AlAs (aluminium arsenide) (space group F-43m), Ge_As at the (110) APB, after sliding sideways from the ideal structure, charge -1; r²SCAN; d_min(Ge–X) at the site nearest the fault plane, X = any neighboring atom 2.443 Å; shortest interatomic distance to Ge at a site far from the fault 2.413 Å
GaN (space group P63mc), Ge on Ga's site at the threading edge (a-type) dislocation, Burgers vector 1/3⟨11-20⟩, line along [0001], glide plane (1-100), core structure: 5/7 ring, one defect per 10.4 Å of line; r²SCAN; d_min(Ge–X) in bulk, X = any neighboring atom, charge state +1 1.88 Å; net charge on the germanium atom from Löwdin population analysis, for the bulk defect with total charge +1 1.26 e